Calculated properties

Formula	Space group	Case	Method	Remark	Result	experiment
Na2H6SeSO10	P1	Pb substituting for Na (site 1 of 2), 1 in 4	DFT-HSE06	doubtful	calculated widest gap near the Fermi level 2.596 eV	-
InGaSe₂	P4/mmm, no. 123	(110) face, 5.7 Å thick	DFT-PBE	doubtful: it includes the strain energy of another functional's geometry	surface energy 0.1 J/m²	-
Al₄P₃As	R3m, no. 160	neutral Al-on-P antisite defect (site 2 of 3), 32-atom cell, μ_i = μ_i(pure element)	PBEsol+D3(BJ)	doubtful: it includes the strain energy of another functional's geometry	formation energy 3.9 eV	-
SnGeO₄	Cmmm, no. 65	-	DFT (LDA)	-	bulk modulus 230 GPa	-
InAlAsSb	R3m, no. 160	-	DFT-r2SCAN	-	calculated band gap 0.5 eV	-
wurtzite gallium arsenide	P6₃mc, no. 186	(112̄0) face, 4.0 Å thick	PBE+D4	-	electron affinity 3.5 eV	GaAs (F-43m): electron affinity = 4.1 eV
Pt₃S₂Se₄	-	two-dimensional (2D) nanosheet	DFT-PBEsol	-	formation energy -0.4 eV per atom	-
Pd₂SiGe	Pmc2₁, no. 26	C at the Si position, sublattice concentration 1/8	DFT-PBE	-	density of states within about 0.4 eV of the Fermi level 0.287 states/eV per atom	-
SrZrO2	R3m	(11-20) surface, 7.3 Å film	DFT-PBEsol	-	ionization energy 2.6 eV	-
SnSSe	P2/m	Te substituting for Se, 1 in 8	r²SCAN+D3(BJ)	-	lattice constant a 6.182 Å; lattice constant b 3.764 Å; lattice constant c 6.499 Å; mean distance from the doped site to its 3 nearest neighbours 2.866 Å; change in volume per atom 2.002 %	-
GaP	R-3m	(11-20) surface, 7.8 Å film	DFT-PBE	-	ionization energy 5.1 eV	GaP (F-43m): ionisation energy = 5.86 eV
MgCu₂TiO₄	C2/m, no. 12	(010) face, 4.6 Å thick	MACE-MPA-0 (machine-learned potential)	-	surface energy 1.1 J/m²	-